DFT results

YBiHf2O7 (Cc) by r²SCAN → shear modulus 71 GPa, Young's modulus 169 GPa
RePt₃ (R3̄m) by r²SCAN → calculated band gap 0.00 eV